First-principles data

| compound | space group | case | theory | remark | result |
|---|---|---|---|---|---|
| Ba5P4 | Pnma, No. 62 | (100) face, terminated by 2 Ba over 2 Ba and P | r2SCAN+rVV10 | - | unoccupied surface-state depth (Ec − Ess) 0.36 eV; scalar surface stress ½ Tr f (positive if tensile) 0.1 N/m |
| LaTa3O9 | Pnma | interstitial Ta | r2SCAN with HSE06 band edges | further charges may be stable | (+5/+3) thermodynamic transition level above the valence band edge 2.82 eV; (+5/+3) thermodynamic transition level below the conduction band edge 1.48 eV |
| InS2Sc | R-3m, No. 166 | Pm incorporated on the In sublattice (PmIn) | HSE06 | further charges may be stable; 4f levels left out | (+2/+1) thermodynamic transition level above the valence band edge 0.82 eV; (+2/+1) thermodynamic transition level below the conduction band edge 0.01 eV; (+1/0) thermodynamic transition level above the valence band edge 0.83 eV; donor ionization energy (+1/0) 0.00 eV |
| As3Ba2Mo3 | P-6m2, No. 187 | neutral Ba vacancy defect (VBa), 1a position, fractional coordinates 0, 0, 0, barium-rich environment | r2SCAN | - | ΔEf without atomic relaxation 2.80 eV; ΔM_net 0.0 Bohr magnetons |
| cerussite (PbCO3) | Pnma | self-trapped hole | r2SCAN | - | polaron binding energy 0.83 eV; level position above the VBM 1.98 eV; lattice distortion energy 1.13 eV; hopping activation energy Ea 0.33 eV |
| YVS4 | P-1 | - | r2SCAN+rVV10 | - | V–S nearest-neighbor distance 2.10 angstrom; Y–S nearest-neighbor distance 2.72 angstrom |
| VTe3 | Cmcm | - | r2SCAN+rVV10 | - | total DOS at the Fermi energy calculated with SOC 0.40 per eV per atom |
| MgZnTe2 | R3m | (10-14) surface, ending in half a plane of MgZn over Te, from the bulk band edges | HSE06 | - | ionization potential 6.35 eV |